DFT results

With RPBE//rev-vdW-DF2, we obtain for the reaction CH2N* → CH2* + N* on Mo(111) (remark: not checked against measurements) a ΔE_rxn (species adsorbed separately) of -0.50 eV.
Calculations on bare monoclinic HfO2(001) with r2SCAN ΔSCF on r2SCAN+rVV10 geometries (remark: its lab check passed, but had no case like this; the surface is metastable, as it has a lower form) yield a binding energy E_b of the 1s level of interior oxygen approximately 5 Å deep (with respect to the vacuum level, aligned to one measured peak) of 536.05 eV.
Calculations on Re on Si's site in α-quartz SiO2 (P3221) (in its lowest form at each charge) with HSE06 (remark: the supercell may bias an open shell's anisotropy; not checked against measurements) yield a change in defect formation energy at -1.5% volumetric strain under hydrostatic deformation, charge state 0 of 41 meV, a change in defect formation energy at +1.5% volumetric strain under hydrostatic deformation, charge state 0 of -37 meV, a formation energy at -2% (001) biaxial strain relative to the unstrained crystal, q = 0 of 29 meV, a formation energy at +2% (001) biaxial strain relative to the unstrained crystal, q = 0 of -8 meV, a formation energy at -1% strain under [100] uniaxial stress relative to the unstrained crystal, charge state 0, energetically most favourable orientation of -11 meV and a formation energy at +1% strain under [100] uniaxial stress relative to the unstrained crystal, charge state 0, energetically most favourable orientation of -32 meV.
Calculations on H₂ on Ru(0001) in the presence of preadsorbed acac (1.9 ligands/nm²) (1.59 nm² cell, acac: acetylacetonate) with optB88-vdW//rev-vdW-DF2 (remark: the same calculation in rev-vdW-DF2 missed its lab check on clean surfaces; an adsorbed state may be short-lived) yield an adsorption energy ΔE_ads (exothermic negative) of -0.41 eV.